Computed values

BiBeHf (P-3m1) by the learned potential PET-MAD, at its own relaxed structure and not DFT's → volume in a learned potential, at its own relaxed structure 21.92 Å³ per atom, formation energy in a learned potential, at its own relaxed structures -0.175 eV per atom, energy above rivals in a learned potential, at its own relaxed structures 91 meV per atom
BaHgI (R-3m) by the learned potential PET-MAD, at its own relaxed structure and not DFT's → volume in a learned potential, at its own relaxed structure 41.63 Å³ per atom, formation energy in a learned potential, at its own relaxed structures -1.274 eV per atom, energy above rivals in a learned potential, at its own relaxed structures 73 meV per atom
ScGeTe (P-3m1) by the learned potential PET-MAD, at its own relaxed structure and not DFT's → volume in a learned potential, at its own relaxed structure 27.10 Å³ per atom, formation energy in a learned potential, at its own relaxed structures -0.817 eV per atom, energy above rivals in a learned potential, at its own relaxed structures 197 meV per atom
PtCd4O6 (C2/m) by the learned potential PET-MAD, at its own relaxed structure and not DFT's → volume in a learned potential, at its own relaxed structure 13.51 Å³ per atom, formation energy in a learned potential, at its own relaxed structures -1.053 eV per atom, energy above rivals in a learned potential, at its own relaxed structures 85 meV per atom
BeHfSb (Cmcm) by the learned potential PET-MAD, at its own relaxed structure and not DFT's → volume in a learned potential, at its own relaxed structure 17.65 Å³ per atom, formation energy in a learned potential, at its own relaxed structures -0.347 eV per atom, energy above rivals in a learned potential, at its own relaxed structures 117 meV per atom
Al20Cu2Ca (Cmcm) by the learned potential PET-MAD, at its own relaxed structure and not DFT's → volume in a learned potential, at its own relaxed structure 16.61 Å³ per atom, formation energy in a learned potential, at its own relaxed structures -0.053 eV per atom, energy above rivals in a learned potential, at its own relaxed structures 59 meV per atom
Al2CuNi (Fm-3m) by the learned potential PET-OMATPES, at its own relaxed structure and not DFT's → volume in a learned potential, at its own relaxed structure 12.23 Å³ per atom, formation energy in a learned potential, at its own relaxed structures -0.458 eV per atom, energy above rivals in a learned potential, at its own relaxed structures 20 meV per atom
Cu9Cs2Te2Se5 (I4mm) by the learned potential PET-MAD, at its own relaxed structure and not DFT's → volume in a learned potential, at its own relaxed structure 21.52 Å³ per atom, formation energy in a learned potential, at its own relaxed structures -0.395 eV per atom, energy above rivals in a learned potential, at its own relaxed structures 24 meV per atom
AlRh4CsSi2 (P4/mmm) by the learned potential PET-MAD, at its own relaxed structure and not DFT's → volume in a learned potential, at its own relaxed structure 21.00 Å³ per atom, formation energy in a learned potential, at its own relaxed structures -0.535 eV per atom, energy above rivals in a learned potential, at its own relaxed structures 289 meV per atom
Ta2In3Sc3N4 (R-3m) by the learned potential PET-MAD, at its own relaxed structure and not DFT's → volume in a learned potential, at its own relaxed structure 14.76 Å³ per atom, formation energy in a learned potential, at its own relaxed structures -1.262 eV per atom, energy above rivals in a learned potential, at its own relaxed structures 124 meV per atom
RbNa2BaH5 (Imm2) by the learned potential PET-MAD, at its own relaxed structure and not DFT's → volume in a learned potential, at its own relaxed structure 19.11 Å³ per atom, formation energy in a learned potential, at its own relaxed structures -0.334 eV per atom, energy above rivals in a learned potential, at its own relaxed structures 70 meV per atom
Th3Ba2N4 (P63mc) by the learned potential PET-MAD, at its own relaxed structure and not DFT's → volume in a learned potential, at its own relaxed structure 21.63 Å³ per atom, formation energy in a learned potential, at its own relaxed structures -1.375 eV per atom, energy above rivals in a learned potential, at its own relaxed structures 73 meV per atom